DFT results

SiIN(C(CH3)(NCH3))(CH3) adsorbed on Sc/Si-terminated ScSi(010) (axes c < a < b) by rev-vdW-DF2 (remark: this method missed its lab check; the program warned about an electronic state; some starts fell apart, so it may be short-lived) -> formation energy w.r.t. CH₄(g), NH₃(g), SiH₄(g), HI(g) and H₂(g) 0.99 eV
interstitial O in amorphous In-Ga-Zn oxide (In:Ga:Zn = 2:1:1), at a site where it rests at charge 0 as a peroxide ion, with O bonded to In at 2.25 Å, In at 2.34 Å, and O bonded to In at 2.23 Å, In at 2.29 Å, In at 2.30 Å, Fermi level at the conduction band minimum, against ½O2 by DFT-HSE06 (remark: a learned potential made the glass; not checked against measurements, and a related check on crystals missed; one site in one model) -> E_f (q = 0) 0.81 eV, E_f (q = -2) -0.60 eV
substitutional fluorine impurity (F_O) in amorphous In-Ga-Zn-O of composition In:Ga:Zn = 2:1:2, at an O site originally bonded to Zn at 1.98 Å, In at 2.08 Å, In at 2.09 Å, Fermi level at the conduction band minimum, against ½F2 and ½O2 by HISS (remark: a learned potential made the glass; not checked against measurements; one site in one model) -> E_f (q = +1) -1.16 eV, E_f (q = -1) 0.23 eV
CCHCCO on the (101̄5) surface of ruthenium by optB88-vdW//rev-vdW-DF2 (remark: the same calculation in rev-vdW-DF2 missed its lab check) -> E_f [CH₄(g)/H₂O(g)/H₂(g) reference] 4.49 eV
cyclic surface species [C(CH₂CH₃)(SiCl₂)CHCHCHCH] on the Si termination of CoSi₂(111) by RPBE//rev-vdW-DF2 (remark: the same calculation in rev-vdW-DF2 missed its lab check) -> ΔE_f [CH₄(g)/SiH₄(g)/HCl(g)/H₂(g) reference] 7.36 eV
atomic H adsorbed on Al-terminated θ-CuAl2(001) precovered with 15.7 Al per nm², 1.46 nm² cell by optB88-vdW//rev-vdW-DF2 (remark: the same calculation in rev-vdW-DF2 missed its lab check on clean surfaces) -> formation energy w.r.t. H₂ gas -0.12 eV, adsorption energy penalty vs. the clean surface (positive = weaker binding) 0.02 eV
CH₂N* on Al-terminated RuAl(100) by r²SCAN+rVV10//rev-vdW-DF2 (remark: the same calculation in rev-vdW-DF2 missed its lab check) -> E_f [CH₄(g)/NH₃(g)/H₂(g) reference] 1.51 eV
adsorbed cyclo-C(CH₂CH₃)CH₂CH₂CH₂CH₂ on the (110) surface of molybdenum by RPBE//rev-vdW-DF2 (remark: the same calculation in rev-vdW-DF2 missed its lab check) -> ΔE_form (ref. CH₄(g) and H₂(g)) 6.92 eV
SiIOH surface species on an WSi₂(112) slab (tetragonal, Si-terminated) by optB88-vdW//rev-vdW-DF2 (remark: the same calculation in rev-vdW-DF2 missed its lab check) -> ΔE_f [H₂O(g)/SiH₄(g)/HI(g)/H₂(g) reference] -2.41 eV
Cl interstitial in low-density amorphous InGaZnO₄ (5.53 g/cm³), at a site where it rests at charge -1 as a chloride ion, with Cl bonded to Zn at 2.30 Å, Zn at 2.51 Å, In at 2.77 Å, Fermi level at the conduction band minimum, against ½Cl2 by DD-PBE0 (remark: a learned potential made the glass; not checked against measurements; one site in one model) -> E_f (q = -1) -0.98 eV
CH₂CCH on the (0001) surface of cobalt by optB88-vdW//rev-vdW-DF2 (remark: the same calculation in rev-vdW-DF2 missed its lab check) -> ΔE_form (ref. CH₄(g) and H₂(g)) 2.84 eV
TaNBr₂_ad on N-term. ε-TaN(101̄1) by rev-vdW-DF2 (remark: this method missed its lab check) -> ΔE_form (ref. Ta(s), HBr(g), NH₃(g), H₂(g)) -5.53 eV